According to r2SCAN, Cl at the Σ7 (321)[-111] symmetric tilt grain boundary in fcc Ir (substituting for Ir, 3.62 solute atoms per nm²) (remark: the solute changed the boundary's structure) has a shortest Cl-Ir distance of 2.36 Å, a Bader charge of the Cl solute of -0.33 e and an expansion normal to the boundary, relative to the clean one of 0.10 Å.